DFT results

DFT-r2SCAN gives Sn3Pd2RhSc2Y (Amm2, orthorhombic) a resistivity times mean free path along worst axis of 88.2 ×10⁻¹⁶ Ω m². DFT-r2SCAN predicts that Fe2CeSi2 (I4/mmm, tetragonal) has a resistivity times mean free path along worst axis of 35.3 ×10⁻¹⁶ Ω m² and a spin polarisation of current of 26 %. DFT-r2SCAN predicts that Cu2Pd3Sc (Cmmm, orthorhombic) has a resistivity times mean free path along worst axis of 30.5 ×10⁻¹⁶ Ω m². DFT-r2SCAN gives Al2Ba (P6/mmm, hexagonal) a resistivity times mean free path along worst axis of 75.9 ×10⁻¹⁶ Ω m². DFT-r2SCAN gives Au6Y5Ca (Cmmm, orthorhombic) a resistivity times mean free path along worst axis of 16.0 ×10⁻¹⁶ Ω m². DFT-r2SCAN predicts that CaAuSi (Imm2) has a resistivity times mean free path along worst axis of 28.8 ×10⁻¹⁶ Ω m². DFT-r2SCAN predicts that AlNiY4 (P2_1/m, monoclinic) has a resistivity times mean free path along worst axis of 36.6 ×10⁻¹⁶ Ω m². DFT-r2SCAN predicts that In2Rh3Se2 (R-3m, rhombohedral) has a resistivity times mean free path along worst axis of 23.3 ×10⁻¹⁶ Ω m². DFT-r2SCAN predicts that AuV2TiN (P4/mmm, tetragonal) has a resistivity times mean free path along worst axis of 23.0 ×10⁻¹⁶ Ω m². DFT-r2SCAN predicts that YZr3Ir2 (Pmc21) has a resistivity times mean free path along worst axis of 25.7 ×10⁻¹⁶ Ω m². DFT-r2SCAN predicts that V5P2N (Pbam, orthorhombic) has a resistivity times mean free path along worst axis of 37.4 ×10⁻¹⁶ Ω m². DFT-r2SCAN gives CaSr2Ge2 (P4/mbm, tetragonal) a resistivity times mean free path along worst axis of 78.6 ×10⁻¹⁶ Ω m² and a spin polarisation of current of 8 %.